| formula | symmetry | system | functional | remark | result |
|---|---|---|---|---|---|
| tetragonal ordered PbGe₀.₅Si₀.₅P₂ | I-4 | on the lattice of Hg2GeSiP4 | r2SCAN meta-GGA | - | mean density of states in a window of roughly ±0.2 eV centred on EF 0.252 states/eV per atom |
| orthorhombic VNO₂F₆ | Cmmm | at 2 GPa | r2SCAN+rVV10 | - | calculated bandgap energy 3.63 eV |
| rhombohedral Sc₂Rh₄ZnSn | R-3m | - | DFT (PBEsol) | - | c33 302.2 GPa; c44 73.98 GPa; Voigt-Reuss-Hill Poisson ratio ν_VRH 0.299; longitudinal wave speed cL in a polycrystal 5.535 km s⁻¹; vt (polycrystal) 2.963 km s⁻¹; θD from elastic constants 397.1 K |
| rhombohedral Fe₆C₃N₂ | R-3m | - | DFT (PBEsol) | - | volume 8.9 Å^3/atom |
| LaSm3N4 | Pm-3m | -3.6% uniaxial strain along [110], other dimensions held | r2SCAN meta-GGA | doubtful: the average over energy may be far from the value at the Fermi level itself, and can even change the other way | mean density of states in a window of roughly ±0.2 eV centred on EF 0.289 states/eV per atom |
| CoIn2TiO6 | R3 | - | PBEsol+DMFT | - | calculated bandgap energy 2.35 eV |
| hexagonal SrAuAs | P-6m2 | +1.2% biaxial strain in the (0001) plane | LDA (VWN) | - | mean density of states in a window of roughly ±0.2 eV centred on EF 0.219 states/eV per atom; ⟨vF⟩ 3.690 10⁵ m/s |
| MgIn2Se2Te2 | C2 | - | r2SCAN meta-GGA | - | calculated lowest direct band-gap energy E_dir 1.551 eV |